Calculated properties

According to DFT-r2SCAN, Cr on Al's site in InAl3As4 in P-43m (an ordered alloy) has a Bader charge on Cr for defect charge state q = +1 of 1.05 e, a Bader charge on Cr for defect charge state q = 0 of 1.03 e, a Bader charge on Cr for defect charge state q = -1 of 0.95 e and a Bader charge on Cr for defect charge state q = -2 of 0.75 e.